* AgAu in Pmma, 1/1 superlattice: HSE06 hybrid DFT calculated E_g 0.0 eV
* CsKAu₂Cl₈ in C2, 1/1 superlattice: HSE06 hybrid DFT calculated E_g 3.4 eV
* PdPtAuZn in P4/mmm, 2/2 superlattice: DFT (PBEsol) calculated E_g 0.0 eV
* MoRuSi in Pnma: HISS calculated E_g 0.0 eV
* SrCuGaN in P4/nmm: HSE12s calculated E_g 0.0 eV
* ZrTiMo₂Mg₂C₂ in P3m1, 1/1 superlattice: HSE06 hybrid DFT calculated E_g 0.0 eV
* NbPd₄ in I4/m: PBEsol+DMFT calculated E_g 0.0 eV
* InSnCu₂ in P6̄m2, 3/3 superlattice: r2SCAN meta-GGA calculated E_g 0.0 eV
* Co in Fm3̄m: DFT-LDA calculated E_g 0.0 eV; vs expt.: band gap = 0 eV (A1, metallic, no gap)
* B₂AsP in P4̄m2, 1/1 superlattice: HSE06 hybrid DFT calculated E_g 1.8 eV
* Co₄Pt₂Al₃Ga₃ in Pmmm, 1/1 superlattice: DFT (PBEsol) calculated E_g 0.0 eV
* Zr₂Ti₂IrCu in P4/mmm, 1/1 superlattice: DFT-LDA calculated E_g 0.0 eV
* LaAlSe₂ in Pm: DFT-LDA calculated E_g 0.2 eV
* CaCdP in C2/m: HSE12 calculated E_g 1.6 eV
* Ir₃PtCoNi in Pc, 2/2 superlattice: DFT (PBEsol) calculated E_g 0.0 eV
* Zr₂Mn₂Zn₆CuHg in R3m, 1/1 superlattice: rMS-RPBEl calculated E_g 0.0 eV
* PbSnTeSe in Cm: rev-vdW-DF2 calculated E_g 0.5 eV
* Ta5Nb5Mn2 in Pmma, 2 + 2 superlattice: DFT (PBEsol) calculated E_g 0.0 eV
* LaIrPdSb₂ in P4/nmm: r2SCAN meta-GGA calculated E_g 0.0 eV
* CoPdNi₆Ge₄ in P4mm, 2/2 superlattice: r2SCAN meta-GGA calculated E_g 0.0 eV
* MnCoPt2 in P4/mmm: HSE06 hybrid DFT (remark: not the ground state) calculated E_g 0.0 eV
* CrFe₂Co in I4̄m2: DFT (PBEsol) (remark: doubtful) calculated E_g 0.0 eV
* Ag₄InBi in F4̄3m: rev-vdW-DF2 calculated E_g 0.0 eV
* PtAuIn₃ in P2/m, 1/1 superlattice: DFT (PBEsol) calculated E_g 0.0 eV